Simulation summary

ωB97M-V/SMD//B3LYP-D4 predicts that the aqueous cleavage of the Si-O bond of Si(OH)F2-OSiH3 (a cluster model of SiO2) by water (helped by acetic acid) (3 extra explicit H2O, [etchant] = 1 M, associative pathway) (remark: this method missed its lab check) has a Gibbs free energy of association of the separated reactants into the reactant complex at 25 °C of 14.0 kJ mol⁻¹, a ΔG_TS1 relative to the sum of the isolated reactants (Si–O bond making, T = 25 °C) of 30.4 kJ mol⁻¹, a free energy of intermediate 1 (adduct) at 25 °C with respect to the separated reactants of 16.7 kJ mol⁻¹, a G(TS2, 2 H transfers) − G(separated reactants) at 25 °C of 33.0 kJ mol⁻¹, a free energy of intermediate 2 (an adduct) with respect to the isolated reactants at 25 °C of 26.7 kJ mol⁻¹ and a free energy of the third activated complex (H transfer) relative to the sum of the individual reactant free energies at 25 °C of 39.6 kJ mol⁻¹.
r²SCAN+rVV10 predicts that the ligand transfer F* + Hhfac → hfac* + HF, which hands hfac to a top Zr atom (originally bonded to 5 F and 3 O) on fluorinated monoclinic ZrO2(-111), with 18.0 F per nm² (1.33 nm² cell) (remark: this method missed its lab check on barriers; a lower path may exist; the starting site has a lower form; the surface is metastable, as it has a lower form) has an activation barrier relative to the adsorbed state of 1.20 eV, a transition-state energy relative to the separated reactants of 0.44 eV and an E_TS − E_products(ads) of 0.09 eV.
DFT (LDA) gives wurtzite Al0.67Sc0.33N alloyed with Lu at 2.08% of the cation sites (zero stress, one Al31Sc16LuN48 special quasirandom structure (SQS), single-domain) (remark: not checked against measurements) a piezoelectric stress constant e33 of 2.90 C m⁻², a piezoelectric stress constant e31 of -0.81 C m⁻², a piezoelectric stress constant e15 of -0.25 C m⁻² and an e31,f of -3.09 C m⁻².
LAK on r²SCAN geometries gives an O atom (bonded to 4 In and 1 Zn at 2.11 to 2.52 Å) in amorphous InGaZnO4 (cooled at 270 K/ps) (defect-free, quenched sample 8) (remark: such values missed their lab check; a learned potential made the glass) a NQCC C_Q for ¹⁷O of 3.62 MHz.
ωB97M(2)//PBE0-D3(BJ) gives the gas-phase reaction Zr(NH2)(OMe)3 → Zr(OMe)3 + NH2 (remark: not checked against measurements) a bond dissociation energy at 298 K (as an enthalpy) of 405.0 kJ mol⁻¹.
HSE06 (partly with r²SCAN force constants) + T-matrix and Boltzmann transport predicts that a H atom occupying an As lattice site (H_{As}) in zinc-blende GaAs [F-43m, No. 216] (q = -2, H relaxed off-site to a vacancy–interstitial-like geometry, no electron–phonon scattering, defect density 1e20 cm⁻³) (remark: the same calculation in r2SCAN missed its lab check on dopants that give free carriers; the defect's scattering is probably a little low; may not be converged in the phonon mesh; from a small supercell, whose images affect the defect strongly; rough, as an atom is too loosely held to be harmonic) has a decrease in the lattice contribution to the thermal conductivity at 300 K of 79 % and a 300 K thermal resistivity rise due to defects of 82 m K/kW.
r²SCAN with half a core hole gives an O atom (of a hydroxyl; neighbours In at 2.12 Å (which has 5 O), In at 2.31 Å (6 O); H at 0.979 Å; 0.98 Å from the defect) at interstitial H (charge +1; as a hydroxyl; nearest metals In at 2.5 Å, Ga at 2.6 Å, In at 2.7 Å, In at 2.7 Å and In at 2.8 Å) in amorphous In-Ga-Zn oxide (In:Ga:Zn = 3:1:1) (1 eV broadening, energy scale calibrated to ZnO's measured peak) (remark: such values missed their lab check; a learned potential made the glass) an O K-edge XANES onset energy at σ = 0.25 Mb of 532.75 eV, a center of gravity of the O K-edge absorption from 528 to 548 eV of 539.50 eV, a X-ray absorption peak energy E_p (O K edge, 1st of 2 peaks) of 534.3 eV and a photon energy of O K-edge absorption peak 2 of 2 of 539.4 eV.
r²SCAN-D4//ωB97X-D3(BJ) gives ion-pair production in the gas phase (e + FeBr(CO)2 → CO⁺ + FeBr(CO)⁻ + e) (remark: not checked against measurements; a ground state's spin is unsure) a thermochemical reaction threshold ΔE(0 K) of 13.41 eV.
DFT-r2SCAN gives an O atom (bonded to 2 In and 2 Zn; 2.86 Å from the defect) at an O vacancy holding one H (charge +1; as H on metal; the missing O was bonded to 2 In and 2 Zn; nearest metals In at 2.1 Å, Zn at 2.2 Å, Zn at 2.6 Å, In at 2.6 Å and Zn at 3.3 Å) in non-crystalline In-Zn oxide of metal composition In:Zn = 2:1 (remark: not checked against measurements; a learned potential made the glass; without the cell's charged background, about 0.2 eV higher per unit of positive charge; with the core hole its sign may differ) an O 1s binding energy shift in the initial-state approximation, relative to the O mean in the pristine film of 0.13 eV and a defect-induced initial-state shift in the O 1s binding energy of the same atom of 0.00 eV.
r²SCAN on r²SCAN+rVV10 geometries predicts that an isolated slab with 6 metal-atom layers built from bulk P21/c HfO2 in the (010) orientation (H2O coverage of 1 per 26 Å² on each side) (remark: not checked against measurements; sensitive to the arrangement of H) has an absolute difference in E_vac between the top and bottom surfaces of 0.30 eV.
r²SCAN-D4//ωB97X-D3(BJ) gives the removal of one oxygen atom from an isolated AsO2F molecule to leave AsOF (remark: not checked against measurements) a bond dissociation energy D_0 of 2.81 eV.
DD-r²SCAN gives substitutional Au next to a H interstitial defect (Au_{Si}–H_{i}) in c-Si (spin magnetic moments of 2 and 1 μB in charge states 0 and -1, respectively) (remark: the spin is unsure) a ΔQ (0/-1) of 3.57 amu^½ Å and a ΔR_max between charge states 0 and -1 of 0.72 Å.
LAK on r²SCAN geometries gives 3C-SiC (F-43m) with Al on 1.56% of the C sites (7.6×10²⁰ cm⁻³) (periodic array of neutral dopants, at the undoped r2SCAN lattice, no spin-orbit coupling) (remark: not checked against measurements) a calculated mean energy of the lowest majority-spin impurity band in the gap (above the valence band edge) of 0.90 eV, a calculated bottom of the lowest majority-spin impurity band in the gap (above the valence band edge) of 0.74 eV, a calculated top of the lowest majority-spin impurity band in the gap (above the valence band edge) of 1.33 eV, a filling of the lowest majority-spin dopant-induced band inside the gap of 100 %, a share on Al of the lowest majority-spin impurity band in the gap of 21 % and a share on Al's neighbors of the lowest majority-spin impurity band in the gap of 32 %.
rev-vdW-DF2 predicts that N-adatom-covered C49-TiSi2(021) (Si-terminated, axes a < c < b) (simulation cell of 1.36 nm² in the surface plane) (remark: not checked against measurements; the surface itself rearranges; lies above a mixture of thinner and denser layers in rev-vdW-DF2; may be far too high, as forms that rebuild the surface were set aside) has an average formation energy per adsorbate with respect to N2 gas, 11.8 adsorbates/nm² of -0.89 eV and an average formation energy per adsorbate with respect to N2 gas, 14.7 adsorbates/nm² of -0.91 eV.
DFT-r2SCAN gives Li diffusing by the vacancy mechanism in cubic Mo [Im-3m, No. 229] (substituting for Mo, as a complex with a vacant Mo site) a Bader charge on Li at the saddle point of 0.83 e, a m_Li at the TS of 0.0 μ_B, a transition-state relaxation volume of -7.6 Å3 and a shortest Li–Mo separation in the transition-state geometry of 2.70 Å.
rev-vdW-DF2 predicts that SiF2I_ads → SiFI_ads + F_ads on silicon-terminated TaSi2(10-12) (remark: not checked against measurements) has a reaction energy with each species adsorbed separately of 0.47 eV.